Computed values

DFT (r2SCAN) run on YbAl3 in Pm-3m finished: depth of absorption at 30.4 nm by TDDFT = 22.8 nm, depth of absorption at 58.4 nm by TDDFT = 192.4 nm, reflectance at 30.4 nm by TDDFT = 0.45 %, reflectance at 58.4 nm by TDDFT = 1.7 %